crystal  space group  functional  hyperbolic spectral bandwidth Δ(ħω) [eV]  average interband dielectric loss factor ε″ over the 800–2500 nm band
monoclinic Mo5V4  #12  r2SCAN  0.00  55